Simulation summary

O vacancy with added F near the amorphous Al2O3/amorphous InGaZnO4 interface, 2.5 Å into the amorphous InGaZnO4 from interface 2 by HSE06 hybrid DFT (remark: one site in one model; a nearby site is lower; a lower state of another sort isn't counted; not checked against measurements) -> binding energy (positive if bound) relative to a free F atom (charge +1 before and after) 5.89 eV
SiO2 layer on Si(001) (model no. 3), Si dangling bond (backed by three Si, a model of the Pb1 centre) with added F near the interface, 1.1 Å into the Si from interface 1 by HSE06 hybrid DFT (remark: one site in one model; the site was built around H, so may be tight; a lower structure may be missing; not checked against measurements) -> binding energy (positive if bound) relative to a free F atom (charge 0 before and after) 5.34 eV, binding energy (positive if bound) relative to a free F atom (Fermi level at the VBM of Si) 5.22 eV, binding energy (positive if bound) relative to a free F atom (Fermi level at mid-gap of Si) 5.34 eV, binding energy (positive if bound) relative to a free F atom (Fermi level at the CBM of Si) 5.30 eV
N vacancy with added F near the interface of SiO2 on the polar faces of GaN, 1.3 Å into the GaN from interface 1, the Ga face, (0001), of GaN against SiO2 by HSE06 hybrid DFT (remark: one site in one model; the defect moves or rebonds away from this site; its depth differs with its charge; not checked against measurements) -> binding energy (positive if bound) relative to a free F atom (charge +1 before and after) 3.84 eV
O vacancy with added F near the amorphous HfO2/amorphous In2O3 interface, 0.0 Å into the amorphous HfO2 from interface 1 by HISS (remark: one site in one model; a lower structure may be missing; not checked against measurements) -> binding energy (positive if bound) relative to a free F atom (Fermi level at the VBM of amorphous In2O3) 2.63 eV, binding energy (positive if bound) relative to a free F atom (Fermi level at mid-gap of amorphous In2O3) 4.11 eV, binding energy (positive if bound) relative to a free F atom (Fermi level at the CBM of amorphous In2O3) 5.59 eV
Ge dangling bond (backed by three O) with added F near the interface of nitrided GeO2 on Ge(001), 5.1 Å into the amorphous GeO2 from interface 1 by r2SCAN meta-GGA (remark: one site in one model; the defect moves or rebonds away from this site; the site was built around H, so may be tight; a lower structure may be missing; not checked against measurements) -> binding energy (positive if bound) relative to a free F atom (Fermi level at the VBM of Ge) 5.25 eV, binding energy (positive if bound) relative to a free F atom (Fermi level at mid-gap of Ge) 5.38 eV
undercoordinated Si site (three C neighbors, one dangling bond) to which F has been added near the boundary between SiO2 and 4H-SiC(11-20), 0.8 Å into the 4H-SiC from interface 2 by r2SCAN meta-GGA (remark: one site in one model; the site was built around H, so may be tight; a lower structure may be missing; not checked against measurements) -> binding energy (positive if bound) relative to a free F atom (charge 0 before and after) 6.08 eV, binding energy (positive if bound) relative to a free F atom (Fermi level at the VBM of 4H-SiC) 4.84 eV, binding energy (positive if bound) relative to a free F atom (Fermi level at mid-gap of 4H-SiC) 6.08 eV, binding energy (positive if bound) relative to a free F atom (Fermi level at the CBM of 4H-SiC) 6.05 eV
O vacancy with added F near the amorphous SiO2/amorphous InGaZnO4 interface, 0.8 Å into the amorphous InGaZnO4 from interface 1 by HSE06 hybrid DFT (remark: one site in one model; a lower structure may be missing; not checked against measurements) -> binding energy (positive if bound) relative to a free F atom (Fermi level at the VBM of amorphous InGaZnO4) 3.04 eV, binding energy (positive if bound) relative to a free F atom (Fermi level at mid-gap of amorphous InGaZnO4) 4.35 eV, binding energy (positive if bound) relative to a free F atom (Fermi level at the CBM of amorphous InGaZnO4) 5.67 eV
O vacancy with added F near the amorphous HfO2/amorphous InGaZn4O7 interface, 0.9 Å into the amorphous InGaZn4O7 from interface 2 by HSE06 hybrid DFT (remark: one site in one model; a nearby site is lower; a lower state of another sort isn't counted; a lower structure may be missing; not checked against measurements) -> binding energy (positive if bound) relative to a free F atom (Fermi level at the VBM of amorphous InGaZn4O7) 4.20 eV, binding energy (positive if bound) relative to a free F atom (Fermi level at mid-gap of amorphous InGaZn4O7) 5.43 eV
near-interface Si DB (three Si back bonds) with extra F in HfO2/Si(001), 0.6 Å into the Si from interface 1, the upper (001) face of Si against HfO2 by HSE06 hybrid DFT (remark: one site in one model; the site was built around H, so may be tight; a lower structure may be missing; not checked against measurements) -> binding energy (positive if bound) relative to a free F atom (charge 0 before and after) 5.33 eV, binding energy (positive if bound) relative to a free F atom (Fermi level at mid-gap of Si) 5.33 eV, binding energy (positive if bound) relative to a free F atom (Fermi level at the CBM of Si) 5.05 eV
regular As-As bond with added F near the interface of Al2O3 on As-terminated In0.5Ga0.5As(001), 1.2 Å into the In0.5Ga0.5As from interface 1, the upper As-terminated (001) face of In0.5Ga0.5As against Al2O3 by r2SCAN meta-GGA (remark: one site in one model; the passivant doesn't stay bonded at the defect; includes a wider rearrangement of the stack; not checked against measurements) -> binding energy (positive if bound) relative to a free F atom (charge +1 before and after) 4.56 eV, binding energy (positive if bound) relative to a free F atom (charge 0 before and after) 5.10 eV, binding energy (positive if bound) relative to a free F atom (Fermi level at the VBM of In0.5Ga0.5As) 5.37 eV, binding energy (positive if bound) relative to a free F atom (Fermi level at mid-gap of In0.5Ga0.5As) 5.46 eV, binding energy (positive if bound) relative to a free F atom (Fermi level at the CBM of In0.5Ga0.5As) 5.56 eV
near-interface Si DB (three Si back bonds) with extra F in Al2O3/Si(001), 0.9 Å into the Si from interface 1, the upper (001) face of Si against Al2O3 by HSE06 hybrid DFT (remark: one site in one model; the site was built around H, so may be tight; a lower structure may be missing; the passivant also bonds to other atoms; not checked against measurements) -> binding energy (positive if bound) relative to a free F atom (charge 0 before and after) 5.25 eV, binding energy (positive if bound) relative to a free F atom (Fermi level at the VBM of Si) 5.20 eV, binding energy (positive if bound) relative to a free F atom (Fermi level at mid-gap of Si) 5.25 eV, binding energy (positive if bound) relative to a free F atom (Fermi level at the CBM of Si) 4.72 eV
SiO2 on Si0.75Ge0.25(110) strained to Si, Si dangling bond (backed by three Si, a centre of the Pb family) with added F near the interface, 0.8 Å into the Si0.75Ge0.25 from interface 2 by r2SCAN meta-GGA (remark: one site in one model; the site was built around H, so may be tight; a lower structure may be missing; not checked against measurements) -> binding energy (positive if bound) relative to a free F atom (charge 0 before and after) 5.51 eV, binding energy (positive if bound) relative to a free F atom (Fermi level at the VBM of Si0.75Ge0.25) 5.51 eV, binding energy (positive if bound) relative to a free F atom (Fermi level at mid-gap of Si0.75Ge0.25) 5.51 eV, binding energy (positive if bound) relative to a free F atom (Fermi level at the CBM of Si0.75Ge0.25) 5.51 eV
Si dangling bond (backed by two Si and one O) with added F near the interface of HfO2/SiO2 on Si(001) (model 2), 0.6 Å into the Si from interface 4, the lower (001) face of Si against SiO2 by r2SCAN meta-GGA (remark: one site in one model; the site was built around H, so may be tight; a lower structure may be missing; not checked against measurements) -> binding energy (positive if bound) relative to a free F atom (charge 0 before and after) 6.31 eV, binding energy (positive if bound) relative to a free F atom (Fermi level at the VBM of Si) 6.31 eV, binding energy (positive if bound) relative to a free F atom (Fermi level at mid-gap of Si) 6.31 eV, binding energy (positive if bound) relative to a free F atom (Fermi level at the CBM of Si) 6.31 eV
an O vacancy with added F near the interface of amorphous HfO2 on amorphous In3GaZn2O8, 0.5 Å into the amorphous In3GaZn2O8 from interface 1 by r2SCAN meta-GGA (remark: one site in one model; a lower structure may be missing; not checked against measurements) -> binding energy (positive if bound) relative to a free F atom (Fermi level at the VBM of amorphous In3GaZn2O8) 4.95 eV, binding energy (positive if bound) relative to a free F atom (Fermi level at mid-gap of amorphous In3GaZn2O8) 5.54 eV
O vacancy with added F near the amorphous HfO2/amorphous InGa3Zn2O8 interface, 2.0 Å into the amorphous HfO2 from interface 1 by HSE06 hybrid DFT (remark: one site in one model; includes a wider rearrangement of the stack; a lower structure may be missing; not checked against measurements) -> binding energy (positive if bound) relative to a free F atom (Fermi level at the VBM of amorphous InGa3Zn2O8) 1.18 eV, binding energy (positive if bound) relative to a free F atom (Fermi level at mid-gap of amorphous InGa3Zn2O8) 2.61 eV, binding energy (positive if bound) relative to a free F atom (Fermi level at the CBM of amorphous InGa3Zn2O8) 4.04 eV
O vacancy with added F near the amorphous HfO2/amorphous SiO2 interface, 0.3 Å into the amorphous HfO2 from interface 1 by r2SCAN meta-GGA (remark: one site in one model; not checked against measurements) -> binding energy (positive if bound) relative to a free F atom (charge 0 before and after) 4.72 eV, binding energy (positive if bound) relative to a free F atom (Fermi level at the CBM of amorphous HfO2) 7.43 eV
O vacancy with added F near the amorphous Al2O3/amorphous In3GaZn2O8 interface, 2.6 Å into the amorphous In3GaZn2O8 from interface 1 by r2SCAN meta-GGA (remark: one site in one model; the defect moves or rebonds away from this site; a lower structure may be missing; not checked against measurements) -> binding energy (positive if bound) relative to a free F atom (Fermi level at the VBM of amorphous In3GaZn2O8) 4.23 eV, binding energy (positive if bound) relative to a free F atom (Fermi level at mid-gap of amorphous In3GaZn2O8) 4.82 eV, binding energy (positive if bound) relative to a free F atom (Fermi level at the CBM of amorphous In3GaZn2O8) 5.41 eV